Computed values

[LC-ωPBE-D3(BJ)/SMD//B3LYP-D4] Ge–O bond scission in Ge(OH)-OGeOH, a molecular model of GeO, via acidic hydrolysis with H₃O⁺ in water, 3 additional explicit H₂O, etchant at 1 mol L⁻¹, associative reaction path (remark: this method missed its lab check): Gibbs free energy of the reactant complex relative to the separated reactants at 25 °C = 23.4 kJ mol⁻¹, G(TS1) − G(separated reactants) for Ge–O formation at 25 °C = 29.3 kJ mol⁻¹, ΔG for forming the first intermediate, an adduct, from the separate reactants at 25 °C = -1.3 kJ mol⁻¹, Gibbs free energy change from the isolated reactants to the second transition state (hydrogen transfer) at 25 °C = 4.6 kJ mol⁻¹, Gibbs free energy of the second intermediate (adduct) relative to the separated reactants at 25 °C = -8.9 kJ mol⁻¹, Gibbs energy of the third reaction intermediate (adduct) minus the summed Gibbs energies of the individual reactants at 25 °C = 18.3 kJ mol⁻¹
[r²SCAN] Bi-for-Hf substitution in amorphous Hf₄₁Si₁₁N₄₈, mean across local environments, one per site (remark: not checked against measurements; a learned potential made the glass): substitution energy relative to bulk Bi and bulk Hf = 4.42 eV
[LAK with a full core hole on r2SCAN geometries] amorphous InGaZnO_x (In/Ga/Zn molar ratio 3/1/1), O atom (neighbours Zn at 1.99 Å (which has 4 O), In at 2.15 Å (5 O), In at 2.15 Å (5 O), In at 2.17 Å (6 O); 2.56 Å from the defect) at an O vacancy (charge 0; the missing O was bonded to 4 In; nearest metals In at 1.8 Å, In at 2.1 Å, In at 2.4 Å, In at 2.6 Å and In at 3.8 Å), broadening width 1 eV, energies corrected to reproduce the experimental peak in ZnO (remark: such values missed their lab check; a learned potential made the glass): oxygen K-edge XAS onset (0.25 Mb cross-section threshold) = 531.41 eV, normalized first moment of the O K-edge XAS spectrum over 528–548 eV = 538.38 eV, photon energy of the 1st of 2 absorption maxima at the oxygen K edge = 534.7 eV, position of the 2nd of 2 oxygen K-edge absorption peaks = 537.7 eV
[r²SCAN] interstitial H near the interface of HfO2 on In-terminated InP(001), 1.3 Å into the InP from interface 2, the lower cation-terminated (001) face of InP against HfO2, bonded to 1 O at charge +1, bonded to 1 Hf + 1 In at charge -1 (remark: one site in one model; shallow levels aren't counted; its depth differs with its charge): charge state stable throughout the band gap of InP = 1 e
[ωB97M-V/SMD//B3LYP-D4] wet-etch step in which aqueous HF₂⁻ breaks the Si-N bond of the SiBN cluster model Si(NH₂)₃-NHBH₂, 3 additional explicit H₂O, etchant at 1 mol L⁻¹, associative reaction path (remark: this method missed its lab check; probably overstates the barrier, as another protonated group would leave first; ωB97M-V's Si-N barriers are far below those from measured etch rates): Δ‡G at 25 °C (greatest increase from the reactants or any preceding local minimum, counting those off the path) = 80.3 kJ mol⁻¹, log10 of the pseudo-first-order Eyring rate constant per bond in s⁻¹ at 25 °C and 1 mol/L etchant = -1.3, log10 of the bimolecular Eyring rate constant per bond (L mol⁻¹ s⁻¹, 25 °C, dilute limit) = 2.3
[HSE] nitrogen substituting for oxygen near the interface of amorphous Al₂O₃ on amorphous InGa₃Zn₂O₈, site in the amorphous InGa₃Zn₂O₈ film, 0.2 Å off interface 1, bonds to 1 aluminum, 1 gallium and 1 zinc (remark: one site in one model): total spin magnetic moment (q = +1) = 0.00 μB, closest-neighbor bond length of the N atom, to O, charge state +1 = 1.537 angstrom, atomic charge of N in the intrinsic atomic orbital basis, charge state +1 = -0.75 e
[harmonic transition-state theory on rev-vdW-DF2] the reaction CH3CH2OH* → CH3CHOH* + H* on Mo(110) precovered with 1.7 PhEt per nm², 1.75 nm² cell, PhEt: ethylbenzene (remark: this method missed its lab check on clean surfaces' barriers; the search may have missed a lower arrangement of the layer): log10 of the forward rate constant in s⁻¹ at 200 °C = 6.4, log10 of the forward rate constant in s⁻¹ at 300 °C = 7.3, log10 of the forward rate constant in s⁻¹ at 400 °C = 8.0, log10 of the backward rate constant in site⁻¹ s⁻¹ at 300 °C and unit coverages = 3.5
[LAK on r2SCAN geometries] ZnO (P63mc) with Pb on 6.25% of the Zn sites (2.6×10²¹ cm⁻³), periodic array of neutral dopants, at the undoped r2SCAN lattice, no spin-orbit coupling (remark: not checked against measurements): conduction-band velocity normalised to the undoped value, after correction for supercell folding, at the energy to which one electron per dopant would fill the band = 0.88, Bloch character of the unfolded conduction band at the filling level for one electron per dopant atom = 62 %, proportion of conduction-band wavefunction weight on Pb sites at E_F assuming one electron per dopant = 9.5 %, percentage contribution of the replaced atom to the undoped conduction band, at the level it would fill to if each dopant gave one electron = 2.7 %
[finite-field PBEsol] hydroxylated (1̄11) surface of monoclinic HfO₂ with 2.3 terminal OH/nm² and 2.3 bridging OH/nm², those unreacted O-H bonds that were held in place (3 per cell) around the step OH* + EtSH → SEt* + H2O, computational cell 1.3 nm² in area (remark: not checked against measurements; each bond is taken as a local mode): summed IR stretch intensity (before the step, E ⊥ surface) = 62 km/mol
[optB86b-vdW on r2SCAN geometries] Re (P63/mmc), Sn migration by the vacancy mechanism, on Re's site, paired with a vacancy of Re (remark: not checked against measurements): E_m in the (001) plane = 1.96 eV, upper limit on the migration energy for diffusion in all three dimensions = 2.02 eV, peak energy of the highest impurity–vacancy exchange step, measured from the most strongly bound impurity–vacancy pair = 0.99 eV, vacancy–solute binding energy, positive for attraction = 0.56 eV
[HSE] 4H-SiC, Al-Ge pair (Al_Si–Ge_Si), 4H polytype, charge 0, spin 1/2, on the hexagonal site of Si and the hexagonal site of Si, about C1 symmetry, nucleus: Si with 4 C at 1.88 to 1.89 Å, 7.88 Å from the atom with the most spin (remark: probably depends on the cell's size; rough, as it's sensitive to the k-mesh; the isotropic part lacks core polarization): ²⁹Si principal hyperfine coupling constant (smallest in magnitude) = 10.7 MHz, middle principal silicon-29 HFC value by magnitude = 17.8 MHz, largest-magnitude principal component of A(²⁹Si) = 18.4 MHz
[LAK on r2SCAN geometries] BP (F-43m) with Mg on 3.12% of the B sites (1.3×10²¹ cm⁻³), periodic array of neutral dopants, at the undoped r2SCAN lattice, no spin-orbit coupling (remark: not checked against measurements; its carriers are neither clearly free nor bound): valence-band velocity renormalisation factor relative to the pristine band, unfolded, at one hole per dopant = 0.81, Bloch spectral weight retained by the unfolded valence band at the level corresponding to one hole per dopant = 51 %, Mg-projected weight of the valence band at the energy reached by one hole per dopant = 3.5 %, fraction of undoped valence-band states on the atom that the dopant replaces, at E_F for one hole per dopant = 1.4 %